Na2Y2ZrSe6 (No. 12) by r2SCAN+rVV10 => distance to the next valence band 0.00 eV
C20H15N3O2 (P-1) by r2SCAN+rVV10 => distance to the next valence band 0.20 eV
BiGaO3 (No. 26) by r2SCAN => distance to the next valence band 0.60 eV
CsAgZrSeS2 (No. 11) by r2SCAN+rVV10 => distance to the next valence band 0.58 eV
ThH2Br2 (No. 166) by r2SCAN+rVV10 => distance to the next valence band 0.47 eV
Tl3Ac2BiS6 (No. 12) by r2SCAN+rVV10 => distance to the next valence band 0.60 eV
AcInO3 (No. 62) by r2SCAN => distance to the next valence band 0.00 eV
C14H12ClNO2 (No. 2) by r2SCAN+rVV10 => distance to the next valence band 0.00 eV
Cs2PaOI5 (I4mm) by r2SCAN+rVV10 => distance to the next valence band 0.00 eV
NaCaGeBr5 (No. 15) by r2SCAN+rVV10 => distance to the next valence band 0.08 eV
K2NaHTe (No. 123) by r2SCAN+rVV10 => distance to the next valence band 0.18 eV
fischesserite Ag3AuSe2 by r2SCAN => distance to the next valence band 0.00 eV